* tetragonal SmScSi (space group I4/mmm): r²SCAN volume-specific absorption cross-section σ_abs/V of a small sphere in H₂O (400–700 nm) 17 μm²/μm³, volume-specific absorption cross-section σ_abs/V of a small sphere in H₂O (700–1350 nm) 4.6 μm²/μm³
* tetragonal ordered Hf0.5Zr1.5Cu (space group P4/mmm): r²SCAN volume-specific absorption cross-section σ_abs/V of a small sphere in H₂O (400–700 nm) 18 μm²/μm³, volume-specific absorption cross-section σ_abs/V of a small sphere in H₂O (700–1350 nm) 4.7 μm²/μm³
* orthorhombic GaAl14Si (space group Amm2): r²SCAN volume-specific absorption cross-section σ_abs/V of a small sphere in H₂O (400–700 nm) 2.1 μm²/μm³, volume-specific absorption cross-section σ_abs/V of a small sphere in H₂O (700–1350 nm) 0.63 μm²/μm³
* tetragonal La2Pt4Ga3Sb (space group P-4m2): r²SCAN volume-specific absorption cross-section σ_abs/V of a small sphere in H₂O (400–700 nm) 23 μm²/μm³, volume-specific absorption cross-section σ_abs/V of a small sphere in H₂O (700–1350 nm) 5.6 μm²/μm³